NaNbS2 (P63/mmc, No. 194), -1.5% axial strain in the [0001] direction by GGA-PBEsol (remark: without LO-TO splitting) -> highest phonon wavenumber at q = 0 (without LO–TO splitting) 422 cm⁻¹
AgZr2 (I4/mmm, No. 139), (001) biaxial strain, ε = +0.75% by GGA-PBEsol (remark: without LO-TO splitting) -> highest phonon wavenumber at q = 0 (without LO–TO splitting) 203 cm⁻¹